hexagonal SrAl2 (P6/mmm)
functional: DFT (PBEsol)
formation energy: -0.2 eV/atom

tetragonal V2Pd (P4/nmm)
functional: HSE06 hybrid DFT
formation energy: -0.3 eV/atom

tetragonal BaPtZn2Si (I4mm)
functional: optB88-vdW
formation energy: -0.6 eV/atom

monoclinic Ge5Pb3C6 (Cm)
functional: optB88-vdW
remark: doubtful: it includes the strain energy of another functional's geometry
formation energy: 0.7 eV/atom